{"compound": "Ba3MoS6", "space_group": "C2/m", "method": "PBEsol", "d_avg (S site to first-shell neighbours) [Å]": 2.382}
{"compound": "C13H10N4S5", "space_group": "C2", "method": "r²SCAN+D3(BJ)", "d_avg (S site to first-shell neighbours) [Å]": 1.658}
{"compound": "SrAg2S2", "space_group": "C2/c", "method": "HSE06", "d_avg (S site to first-shell neighbours) [Å]": 2.563}
{"compound": "Bi4Sb2S9", "space_group": "Cm", "method": "r²SCAN+D3(BJ)", "d_avg (S site to first-shell neighbours) [Å]": 2.823}
{"compound": "C2H5N3S3", "space_group": "Cc", "method": "HSE06+D3", "d_avg (S site to first-shell neighbours) [Å]": 1.555}
{"compound": "Lu2Si2S7", "space_group": "C2/m", "method": "HSE06", "d_avg (S site to first-shell neighbours) [Å]": 2.112}
{"compound": "AuAsS4", "space_group": "C2/c", "method": "HSE06", "d_avg (S site to first-shell neighbours) [Å]": 2.188}
{"compound": "Cs2HgS2", "space_group": "C2/m", "method": "PBEsol", "d_avg (S site to first-shell neighbours) [Å]": 2.309}